DFT results

PBE gives a neutral Ti vacancy (site 3 of 4) in Ti4NiAl11 (space group P4mm) (32-atom cell, from the pure elements) a ΔE_f of 1.25 eV.

PBE gives the (010) surface of marcasite iron ditelluride (6.3 Å thick layer) (remark: doubtful) a specific surface energy of 0.82 J/m2.

PBE gives MgCd2Te3 (space group P3m1) a lattice parameter a of 4.646 Å, a lattice parameter c of 11.35 Å, a density of 4.947 g/cc, an average distance from each atom to its closest neighbor of 2.836 Å and a minimum atomic pair distance r_min of 2.818 Å.

LDA+U predicts that the (010) surface of Li2MnO2F (space group Cc, monoclinic) (8.7 Å thick layer) has a magnetization M of 0.67 μB/atom.

PBEsol predicts that Ag substituting for Au in AuBe (space group P213) (1 in 16) (remark: doubtful) has a ΔE_sub of 0.52 eV.

r2SCAN predicts that the (10-10) surface of C14 MgZn2 (8.9 Å thick layer) has a work function of 3.96 eV.

WC predicts that ordered Sc0.5Al0.25Ga0.25N (space group Cm, monoclinic) has an electron band mass of 0.39 m_e.

PET-MAD-S 1.6 (machine-learned potential) gives the point defect Al_In^0 (site 2 of 4) in ordered In0.8Al0.2P0.2As0.8 (space group Cm, monoclinic) (30-atom cell, μ_i = μ_i(pure element)) a ΔE_f of -0.44 eV.

PBE predicts that a 2D sheet of TiSnSe4 (space group P2/m, monoclinic) (2-layer) has a density of states within about 0.2 eV of the Fermi energy of 0.226 states/eV per atom.

PBE predicts that the (11-20) surface of AlB2-type yttrium diboride (space group P6/mmm, hexagonal) (9.8 Å thick layer) has a work function of 3.00 eV.

PBEsol predicts that F substituting for C in a sheet of C (1 in 32) has a work function of 4.89 eV.

rev-vdW-DF2 gives the (11-20) surface of Co2NiSi6 (space group P-3m1, trigonal) (3.8 Å thick layer) a work function of 4.90 eV.

PBEsol gives InBP2 (space group R3m, rhombohedral) (remark: without LO-TO splitting) a highest-frequency Γ mode without LO–TO splitting of 720 cm-1.

r2SCAN predicts that the (010) surface of TiIrSi2 (space group P21/m, monoclinic) (6.0 Å thick layer) has a work function of 4.69 eV.

RPBE predicts that the (11-20) surface of ordered Ta0.5Nb0.5C (space group P-6m2, hexagonal) (6.1 Å thick layer) has a work function of 3.27 eV.

PBEsol predicts that the point defect B_P in MnCoP (space group Pnma, orthorhombic) (12.5% B doping) has a density of states within about 0.4 eV of the Fermi energy of 0.630 states/eV per atom, a spin polarization around the Fermi energy of -3.00 %, a net spin magnetisation per cell of 22.05 μB and a maximum site-projected spin moment of 2.417 μB.